Computed values

## a-Si26.9B15.1O20.9N37.1
r²SCAN+rVV10 results
remark: a learned potential made the glass
specific heat capacity in the harmonic approximation at 500 K: 1.04 kJ/(kg K)
specific heat capacity in the harmonic approximation at 600 K: 1.13 kJ/(kg K)

## amorphous titanium lanthanum silicon oxide (Ti0.61La0.31Si0.08O1.845)
r²SCAN with HSE06's shift results
remark: a learned potential made the glass
theoretical optical gap E_opt from Tauc extrapolation: 4.441 eV
n (λ = 633 nm): 2.147